Simulation summary

With PBEsol+DMFT at 300 K with a fixed double counting, we obtain for VAs (Cmcm) (double counting: fixed, kelvin: 300) a magnetic ions' share of the states at the poorer edge of the gap by DMFT, taken as 0 if there is no gap or a wide band sets it of 0.00 %.